Calculated properties

| crystal | symmetry | case | method | remark | result |
|---|---|---|---|---|---|
| molybdenum | No. 229 | Ru_Mo-O_i pair, periodic simulation cell of 108 sites | PBEsol on rescaled r2SCAN geometries | not checked against measurements; the interaction reaches far, so further shells and periodic images may matter | binding energy (of the most stable configuration found, positive if they attract) 0.237 eV |
| one Cs atom on free-standing monolayer GaSe with one Se vacancy in the upper face | - | - | RPBE on r2SCAN+rVV10 geometries | the same calculation in r2SCAN+rVV10 missed its lab check | binding energy (at its deepest site, against the free atom, positive if bound) 1.87 eV; energy relative to an adatom on the pristine sheet (at its deepest site) -0.95 eV |
| ruthenium monoaluminide | No. 221 | Mn_Al–Mn_Al defect pair, CsCl-type, 108 sites, relaxed pair distance 3.02 Å, unrelaxed site spacing 2.98 Å, sharing 4 host nearest neighbours, parallel spins | r²SCAN | not checked against measurements; the lone Mn would take another site where the host is poor in Ru | binding energy (positive if they attract) -0.093 eV |
| nickel monosilicide | No. 62 | As_Si–As_Si defect pair, MnP structure, 96-atom host supercell, relaxed distance 2.80 Å, ideal site distance 2.65 Å, 2 common host neighbors | r²SCAN | not checked against measurements | binding energy (positive if they attract) 0.011 eV |
| one Zr atom on free-standing monolayer 1H-WS2 with two neighbouring S vacancies in the upper face | - | - | r2SCAN+rVV10 | this method missed its lab check | binding energy (at its deepest site, against the free atom, positive if bound) 6.44 eV; energy relative to the free atom (at the transition state for passing through) -1.52 eV; energy relative to bulk Zr (at its deepest site) -0.48 eV; energy relative to bulk Zr (at the transition state for passing through) 4.43 eV; energy relative to an adatom on the pristine sheet (at its deepest site) -4.22 eV; energy relative to an adatom on the pristine sheet (at the transition state for passing through) 0.70 eV |
| copper | No. 225 | substitutional Al-Mo pair (both on Cu sites), 108-site supercell, pair separation 4.42 Å, lattice-site separation 4.37 Å, 2 common host neighbors | PBEsol on rescaled r2SCAN geometries | the same calculation in r2SCAN missed its lab check on indium's pairs in Cu and Ag | binding energy (positive if they attract) 0.048 eV |
| one N atom on free-standing monolayer h-BN with a four-atom hole (one N and its three neighbours) whose 6 rim atoms each carry one H | - | - | rev-vdW-DF2 on r2SCAN+rVV10 geometries | barely checked against measurements; a lower state that displaces an atom of the sheet isn't counted | binding energy (at its deepest site, against the free atom, positive if bound) 1.99 eV; energy relative to ½ N2 (at its deepest site) 3.13 eV; energy relative to an adatom on the pristine sheet (at its deepest site) -1.47 eV |
| single V atom on free-standing monolayer 1H-MoSe2 with a single Mo vacancy | - | - | r2SCAN+rVV10 | this method missed its lab check | binding energy (at its deepest site, against the free atom, positive if bound) 10.87 eV; energy relative to the free atom (at the transition state for passing through) -5.11 eV; energy relative to bulk V (at its deepest site) -5.96 eV; energy relative to bulk V (at the transition state for passing through) -0.20 eV; energy relative to an adatom on the pristine sheet (at its deepest site) -8.90 eV; energy relative to an adatom on the pristine sheet (at the transition state for passing through) -3.13 eV |
| one O atom on free-standing graphene with a trivacancy | - | - | HSE06-D3(BJ) on r2SCAN+rVV10 geometries | barely checked against measurements | binding energy (at its deepest site, against the free atom, positive if bound) 7.56 eV; energy relative to ½ O2 (at its deepest site) -4.88 eV; energy relative to an adatom on the pristine sheet (at its deepest site) -5.96 eV |
| one Ag atom on free-standing pristine monolayer InSe | - | - | r2SCAN+rVV10 | this method missed its lab check | binding energy (at its deepest site, against the free atom, positive if bound) 1.04 eV |
| elemental ruthenium | No. 194 | interstitial H paired with interstitial N, periodic simulation cell of 96 sites | r²SCAN | not checked against measurements | binding energy (of the most stable configuration found, positive if they attract) 0.009 eV |
| iridium | No. 225 | O-S pair (both atoms off-center substitutionals on Ir sites), periodic simulation cell of 108 sites | r²SCAN | this method missed its lab check on indium's pairs in Cu and Ag; may include binding to the vacancies beside the guests; the two sharing one site, which wasn't tried, may be lower | binding energy (of the most stable configuration found, positive if they attract) 0.960 eV |
| Zr adatom on a free-standing 1T-TiS2 monolayer with a nearest-neighbour S divacancy across the layer, one vacancy in the top and one in the bottom face | - | - | rev-vdW-DF2 on r2SCAN+rVV10 geometries | the same calculation in r2SCAN+rVV10 missed its lab check; the empty opening is metastable; at its deepest site the atom has taken the place of one Ti, which it pushed off; a lower state that displaces an atom of the sheet isn't counted | binding energy (at its deepest site, against the free atom, positive if bound) 7.33 eV; energy relative to an adatom on the pristine sheet (at its deepest site) -0.43 eV |
| Ag | Fm-3m | In-Ni pair (In on Ag's site and Ni on Ag's site), 108-site supercell, 2.76 Å apart, on lattice sites 2.90 Å apart, sharing 4 host neighbours | r²SCAN | this method missed its lab check on indium's pairs in Cu and Ag | binding energy (positive if they attract) 0.107 eV |